Calculated properties

Q: What does DFT (r2SCAN) give for GaVO4 (R3c)?
A: The net magnetic moment μ is 0.0 μB per atom.

Task: estimate the DFT (r2SCAN) result for cubic ScHfCo₄ (F4̄3m).
Answer: net magnetic moment μ 0.7 μB per atom

Q: What does DFT (r2SCAN) give for R-Nb2O5 (C2/m)?
A: The net magnetic moment μ is 0.0 μB per atom.

Task: estimate the r2SCAN+rVV10 result for schafarzikite-type MgSb₂O₄.
Answer: net magnetic moment μ 0.0 μB per atom